{"formula": "diamond-cubic Ge", "sg": "Fd-3m", "case": "interstitial Pt, neutral", "xc": "HSE", "remark": "from a small supercell, whose images affect the defect strongly", "distance from Pt to Ge (the 6 nearest Ge) [Å]": 2.50}